Calculated properties

KGdO₂ (R3̄m)
functional: DFT (PBEsol)
net magnetic moment μ: 1.75 μB per atom

BeMn₃Te₄ (P4̄m2)
functional: B1WC
net magnetic moment μ: 0.00 μB per atom

Mn₂Se₃ (R3̄)
functional: DFT (PBEsol)
net magnetic moment μ: 0.00 μB per atom

VSnPtSe₆ (Cm), antiferromagnetic order between adjacent (010) planes
functional: HSE12
net magnetic moment μ: 0.00 μB per atom